Calculated properties

HSE06 hybrid DFT predicts that polar orthorhombic (Pca21) ZrO2 with Ta on 12.5% of the cation sites and N on 6.25% of the anion sites (stress-free, one quasi-random Zr28Ta4O60N4 cell) (remark: not checked against measurements) has a Hill-averaged bulk modulus of 212 GPa and a Hill-averaged shear modulus of 111 GPa.
r²SCAN+rVV10 gives tetragonal (P42/nmc) ZrO2 with Pb on 6.25% of the cation sites and compensating vacancies on 3.12% of the O sites (stress-free, one quasi-random Zr30Pb2O62 cell) (remark: not checked against measurements) a Hill-averaged bulk modulus of 185 GPa and a Hill-averaged shear modulus of 60 GPa.
r²SCAN+rVV10 predicts that polar orthorhombic ZrO₂ (space group 29) with cation-site Sb at 18.8% and compensating O vacancies on 4.69% of the O sublattice (stress-free, one quasi-random Zr26Sb6O61 cell) (remark: not checked against measurements; uncertain, as one strain is very soft) has a Hill-averaged bulk modulus of 162 GPa and a Hill-averaged shear modulus of 81 GPa.
DFT (PBEsol) gives HfO₂:Zr (Pca2₁, Zr on 25% of cation sites) (stress-free, one quasi-random Hf24Zr8O64 cell) (remark: not checked against measurements) a Hill-averaged bulk modulus of 218 GPa and a Hill-averaged shear modulus of 111 GPa.
r²SCAN+rVV10 gives yttrium and fluorine co-doped monoclinic HfO₂ (P21/c) with cation-site and anion-site dopant fractions of 6.25% and 3.12% respectively (stress-free, one quasi-random Hf30Y2O62F2 cell) (remark: not checked against measurements) a Hill-averaged bulk modulus of 191 GPa and a Hill-averaged shear modulus of 99 GPa.
r²SCAN+rVV10 predicts that tetragonal P42/nmc Hf₀.₅Zr₀.₅O₂ co-doped with Ta on 3.12% of cation sites and N on 1.56% of anion sites (stress-free, one quasi-random Zr16Hf15TaO63N cell) (remark: not checked against measurements) has a Hill-averaged bulk modulus of 189 GPa and a Hill-averaged shear modulus of 66 GPa.
DFT (PBEsol) predicts that La,Nb-codoped polar orthorhombic ZrO₂ (Pca2₁) with 3.12% La and 3.12% Nb on the cation sites (stress-free, one quasi-random Zr30LaNbO64 cell) (remark: not checked against measurements) has a Hill-averaged bulk modulus of 199 GPa and a Hill-averaged shear modulus of 99 GPa.
DFT (PBEsol) predicts that polar orthorhombic ZrO₂ (space group 29) with cation-site Lu at 12.5% and compensating O vacancies on 3.12% of the O sublattice (stress-free, one quasi-random Zr28Lu4O62 cell) (remark: not checked against measurements; uncertain, as one strain is very soft) has a Hill-averaged bulk modulus of 200 GPa and a Hill-averaged shear modulus of 81 GPa.
r2SCAN meta-GGA gives polar orthorhombic Hf₀.₅Zr₀.₅O₂ (space group 29) with cation-site Er at 18.8% and compensating O vacancies on 4.69% of the O sublattice (stress-free, one quasi-random Hf13Zr13Er6O61 cell) (remark: not checked against measurements; the polar phase is strongly distorted; a more distorted form of the stress-free polar phase is lower) a Hill-averaged bulk modulus of 200 GPa and a Hill-averaged shear modulus of 88 GPa.
r²SCAN+rVV10 predicts that P42/nmc-phase HfO₂ with 75% Zr on the cation sublattice, dopants filling neighbouring cation planes one by one, the planes normal to the b axis of the polar phase (stress-free, Zr24Hf8O64 cell) (remark: not checked against measurements) has a Hill-averaged bulk modulus of 199 GPa and a Hill-averaged shear modulus of 77 GPa.
r²SCAN+rVV10 gives Hf₀.₂₅Zr₀.₇₅O₂:Y (12.5 cat%) in the monoclinic P21/c phase with compensating V_O on 3.12% of sites (stress-free, one quasi-random Zr21Hf7Y4O62 cell) (remark: not checked against measurements) a Hill-averaged bulk modulus of 183 GPa and a Hill-averaged shear modulus of 87 GPa.
DFT-LDA predicts that polar orthorhombic (space group No. 29) ZrO₂ with Si on 6.25% of cation sites and uncompensated V_O on 3.12% of the O sublattice (stress-free, one quasi-random Zr30Si2O62 cell) (remark: not checked against measurements) has a Hill-averaged bulk modulus of 213 GPa and a Hill-averaged shear modulus of 91 GPa.
HSE06 hybrid DFT gives Ca,W-codoped polar orthorhombic ZrO₂ (Pca2₁) with 6.25% Ca and 6.25% W on the cation sites (stress-free, one quasi-random Zr28Ca2W2O64 cell) (remark: not checked against measurements) a Hill-averaged bulk modulus of 173 GPa and a Hill-averaged shear modulus of 96 GPa.
HSE06 hybrid DFT predicts that La-doped polar orthorhombic (Pca2_1) HfO₂ with La on 6.25% of cation sites, compensating vacancies on 1.56% and uncompensated vacancies on 1.56% of the O sites (stress-free, one quasi-random Hf30La2O62 cell) (remark: not checked against measurements) has a Hill-averaged bulk modulus of 198 GPa and a Hill-averaged shear modulus of 104 GPa.
r2SCAN meta-GGA predicts that Al,F-codoped polar orthorhombic HfO₂ (Pca2₁) with Al on 12.5% of cation sites and F on 6.25% of anion sites (stress-free, one quasi-random Hf28Al4O60F4 cell) (remark: not checked against measurements; a more distorted form of the stress-free polar phase is lower; uncertain, as one strain is very soft) has a Hill-averaged bulk modulus of 159 GPa and a Hill-averaged shear modulus of 87 GPa.
DFT (PBEsol) gives polar orthorhombic (Pca21) HfO2 with La on 3.12% of the cation sites and Ta on 3.12% of the cation sites (stress-free, one quasi-random Hf30LaTaO64 cell) (remark: not checked against measurements) a Hill-averaged bulk modulus of 214 GPa and a Hill-averaged shear modulus of 109 GPa.
r²SCAN+rVV10 gives t-phase HfO₂ (space group P42/nmc) with 3.12 cation% Ca and 6.25 cation% Nb (stress-free, one quasi-random Hf29Nb2CaO64 cell) (remark: not checked against measurements; the tetragonal cell is distorted, and is tetragonal only on average) a Hill-averaged bulk modulus of 234 GPa and a Hill-averaged shear modulus of 79 GPa.
DFT (PBEsol) predicts that La,F-codoped polar orthorhombic ZrO₂ (Pca2₁) with La on 6.25% of cation sites and F on 3.12% of anion sites (stress-free, one quasi-random Zr30La2O62F2 cell) (remark: not checked against measurements) has a Hill-averaged bulk modulus of 198 GPa and a Hill-averaged shear modulus of 93 GPa.
DFT (PBEsol) gives polar orthorhombic (Pca21) ZrO2 with La on 6.25% of the cation sites, Gd on 6.25% of the cation sites and compensating vacancies on 3.12% of the O sites (stress-free, one quasi-random Zr28La2Gd2O62 cell) (remark: not checked against measurements; the polar phase is strongly distorted; uncertain, as one strain is very soft) a Hill-averaged bulk modulus of 184 GPa and a Hill-averaged shear modulus of 67 GPa.
DFT-LDA predicts that polar orthorhombic (Pca21) ZrO2 with Y on 6.25% of the cation sites and F on 3.12% of the anion sites (stress-free, one quasi-random Zr30Y2O62F2 cell) (remark: not checked against measurements) has a Hill-averaged bulk modulus of 220 GPa and a Hill-averaged shear modulus of 106 GPa.
r²SCAN+rVV10 predicts that P42/nmc-phase ZrO₂ whose cation sites are 18.8% La and whose O sites are 4.69% vacant, the vacancies compensating the dopant (stress-free, one quasi-random Zr26La6O61 cell) (remark: not checked against measurements; the tetragonal cell is distorted, and is tetragonal only on average; nearer to cubic than to tetragonal) has a Hill-averaged bulk modulus of 185 GPa and a Hill-averaged shear modulus of 78 GPa.
r2SCAN meta-GGA gives Gd,Ce-codoped polar orthorhombic (Pca2_1) HfO₂ with Gd on 6.25% and Ce on 3.12% of the cation sites and compensating vacancies on 1.56% of the O sites (stress-free, one quasi-random Hf29Gd2CeO63 cell) (remark: not checked against measurements) a Hill-averaged bulk modulus of 209 GPa and a Hill-averaged shear modulus of 104 GPa.
r²SCAN+rVV10 gives tetragonal (P42/nmc) ZrO2 with N on 1.56% of the anion sites and F on 1.56% of the anion sites (stress-free, Zr32O62NF cell) (remark: not checked against measurements) a Hill-averaged bulk modulus of 191 GPa and a Hill-averaged shear modulus of 75 GPa.
r²SCAN+rVV10 gives Ta,N-codoped polar orthorhombic HfO₂ (Pca2₁) with Ta on 6.25% of cation sites and N on 3.12% of anion sites (stress-free, one quasi-random Hf30Ta2O62N2 cell) (remark: not checked against measurements) a Hill-averaged bulk modulus of 229 GPa and a Hill-averaged shear modulus of 121 GPa.
HSE06 hybrid DFT gives polar orthorhombic HfO₂ (space group 29) with cation-site Co at 6.25% and compensating O vacancies on 3.12% of the O sublattice (stress-free, one quasi-random Hf30Co2O62 cell) (remark: not checked against measurements) a Hill-averaged bulk modulus of 200 GPa and a Hill-averaged shear modulus of 102 GPa.
HSE06 hybrid DFT predicts that polar orthorhombic ZrO₂ (space group 29) with cation-site Tm at 18.8% and compensating O vacancies on 4.69% of the O sublattice (stress-free, one quasi-random Zr26Tm6O61 cell) (remark: not checked against measurements; the polar phase is strongly distorted) has a Hill-averaged bulk modulus of 187 GPa and a Hill-averaged shear modulus of 82 GPa.
r2SCAN meta-GGA gives La,Ga-codoped polar orthorhombic (Pca2_1) ZrO₂ with La on 3.12% and Ga on 3.12% of the cation sites and compensating vacancies on 1.56% of the O sites (stress-free, one quasi-random Zr30LaGaO63 cell) (remark: not checked against measurements) a Hill-averaged bulk modulus of 187 GPa and a Hill-averaged shear modulus of 98 GPa.
HSE06 hybrid DFT predicts that Y,W-codoped polar orthorhombic Hf₀.₅Zr₀.₅O₂ (Pca2₁) with 12.5% Y and 6.25% W on the cation sites (stress-free, one quasi-random Hf13Zr13Y4W2O64 cell) (remark: not checked against measurements) has a Hill-averaged bulk modulus of 178 GPa and a Hill-averaged shear modulus of 95 GPa.
r²SCAN+rVV10 gives t-phase Hf₀.₅Zr₀.₅O₂ (space group P42/nmc) with 6.25 cation% Gd and 6.25 cation% Ta (stress-free, one quasi-random Hf14Zr14Gd2Ta2O64 cell) (remark: not checked against measurements) a Hill-averaged bulk modulus of 180 GPa and a Hill-averaged shear modulus of 58 GPa.
DFT-LDA predicts that polar orthorhombic HfO₂ (space group 29) with cation-site Fe at 6.25% and compensating O vacancies on 1.56% of the O sublattice (stress-free, one quasi-random Hf30Fe2O63 cell) (remark: not checked against measurements) has a Hill-averaged bulk modulus of 217 GPa and a Hill-averaged shear modulus of 108 GPa.
r²SCAN+rVV10 gives P42/nmc-phase ZrO₂ whose cation sites are 6.25% Cd and whose O sites are 3.12% vacant, the vacancies compensating the dopant (stress-free, one quasi-random Zr30Cd2O62 cell) (remark: not checked against measurements) a Hill-averaged bulk modulus of 183 GPa and a Hill-averaged shear modulus of 56 GPa.
r²SCAN+rVV10 predicts that Y,V-codoped polar orthorhombic ZrO₂ (Pca2₁) with 9.38% Y and 9.38% V on the cation sites (stress-free, one quasi-random Zr26Y3V3O64 cell) (remark: not checked against measurements; the polar phase is strongly distorted; uncertain, as one strain is very soft) has a Hill-averaged bulk modulus of 119 GPa and a Hill-averaged shear modulus of 39 GPa.